DFT results

the reaction H2* + Br* → HBr* + H* on Mo(111)
functional: RPBE//rev-vdW-DF2
remark: not checked against measurements
reaction energy (each species adsorbed separately): 1.46 eV

loss of a C atom from CH3C(C)C(C)(CH3)O* to the Ru(0001) surface, leaving CH3C(C)C(CH3)O* + C*
functional: rev-vdW-DF2
remark: not checked against measurements
reaction energy (each species adsorbed separately): -0.55 eV

amorphous Al2O3 with 7.2 OH per nm², reaction C4H12NOSi* + H2 → C4H13NOSi + H* at a full inhibitor layer of bis(dimethylamino)dimethylsilane (bound by SiMe2(NMe2)2 + H* → SiC4H12N* + C2H7N; 1.8 per nm²), 1.11 nm² cell
functional: ωB97M-V//r2SCAN+rVV10
remark: r2SCAN+rVV10 missed its lab check on layers' densities and losses; one patch of a glass that a learned potential made; the slab has a lower form
reaction energy (from the separated reactants to the adsorbed products): 1.69 eV
reaction energy (from the separated reactants to the separated products): 2.36 eV
desorption energy of the gaseous product: 0.67 eV

bare (111) face of copper, reaction SiMe3(NHSiMe3) → hmds* + H* (by N-H scission; SiMe3(NHSiMe3) = hexamethyldisilazane), 0.88 nm² cell
functional: rev-vdW-DF2//r2SCAN+rVV10
remark: not checked against measurements
reaction energy (from the separated reactants to the adsorbed products, with the surface annealed): 0.58 eV